LuF3 (Cmcm) was studied in r2SCANh, where its calculated band gap equals 9.79 eV.